{"compound": "triclinic TiGeSi2N4O2", "space_group": "P1", "method": "PBE", "CBM effective mass [mₑ]": 1.99}
{"compound": "triclinic La3Y3TaNbO14", "space_group": "P1", "method": "PBEsol", "remark": "doubtful", "CBM effective mass [mₑ]": 1.60}
{"compound": "monoclinic ordered Sc0.5In0.5N", "space_group": "C2/m", "method": "PBEsol", "CBM effective mass [mₑ]": 0.44}
{"compound": "B3 BeTe", "method": "PBE", "CBM effective mass [mₑ]": 0.35}